Simulation summary

α-cristobalite SiO2(101) with 4.9 single Si-OH groups per nm², reaction O-H* + Co(EtCp)2 → O-Co(EtCp)* + EtCpH (first ligand exchange), 1.63 nm² cell / HSE06-D3(BJ)//r²SCAN+rVV10 with a ωB97M-V cluster correction (remark: not checked against measurements) / energy of adsorption before reaction, with negative values for bound states: -0.95 eV / reaction energy to the adsorbed product state, referenced to the separated reactants, before desorption: -0.21 eV